Calculated properties

Calculations on a Si dangling bond (backed by three Si, a centre of the Pb family) with added OH near the interface of SiO2 on Si0.75Ge0.25(110) strained to Si (1.0 Å into the Si0.75Ge0.25 from interface 1) with r2SCAN (remark: one site in one model; the site was built around H, so may be tight; a lower structure may be missing; its depth differs with its charge; not checked against measurements) yield a binding energy of OH at the defect relative to a free OH radical (positive if bound), same charge 0 before and after of 4.66 eV, a ΔE$_b$ (positive if bound) relative to a free OH radical for E$_F$ = E$_{VBM}$(Si$_{0.75}$Ge$_{0.25}$) of 4.66 eV, an E$_b$ relative to an isolated OH radical (positive if bound), E$_F$ at midgap of Si$_{0.75}$Ge$_{0.25}$ of 4.66 eV and a binding energy (bound if positive) w.r.t. the free OH radical, n-type limit with E$_F$ at the CBM of Si$_{0.75}$Ge$_{0.25}$ of 4.52 eV. Calculations on an N vacancy with added OH near the interface of Al2O3 on GaN(0001) (1.5 Å into the GaN from interface 1, the Ga face, (0001), of GaN against Al2O3) with HSE06 (remark: one site in one model; the defect moves or rebonds away from this site; includes a wider rearrangement of the stack; the passivant doesn't stay bonded at the defect; not checked against measurements) yield a binding energy of OH at the defect relative to a free OH radical (positive if bound), same charge +2 before and after of 4.05 eV, an E$_b$ relative to an isolated OH radical (positive if bound), E$_F$ at midgap of GaN of 3.37 eV and a binding energy (bound if positive) w.r.t. the free OH radical, n-type limit with E$_F$ at the CBM of GaN of 3.99 eV.